Calculated properties

C12H24Cl4CuN6O8S2 (P-1) by r2SCAN+rVV10 → site moments (Cu) 0.66 μB
CsRbNpBr6 (P-31c) by r2SCAN+U → site moments (Np) 2.99 μB
CaMnFeF6 (P42nm) by r2SCAN+U → site moments (Mn) 4.25 μB, site moments (Fe) -3.48 μB
SrCo4As12 (Im-3) by r2SCAN → site moments (Co) 0.54 μB
Na2PbPaCl8 (P2/m) by r2SCAN+rVV10 → site moments (Pa) 0.93 μB
Ba2GaSi (Amm2) by r2SCAN → site moments (Ga) 0.08 μB
C14H20N2NiO8S2 (P-1) by r2SCAN+rVV10 → site moments (N) 0.04 μB, site moments (Ni) 1.67 μB
NiIr2Pd (R-3m) by r2SCAN → site moments (Ni) 0.59 μB, site moments (Ir) 0.05 μB, site moments (Pd) -0.07 μB